First-principles data

## Si: silicon with 2 B added and 3 Si removed, in charge state −2, structure ebc967
PBEsol results
energy from the start: -0.37 eV

## GaN: GaN with 2 Mg, 1 O and 2 H added, and 2 Ga and 1 N removed, in charge state −1, structure 9b05ce
PBEsol results
energy from the start: -1.28 eV

## AlN: AlN with 1 C, 1 Si and 2 H added, and 1 Al and 1 N removed, structure cc6be1
PBEsol results
energy from the start: -1.03 eV

## C: diamond with 4 H added, in charge state −1, structure cad9bd
PBEsol results
energy from the start: -4.54 eV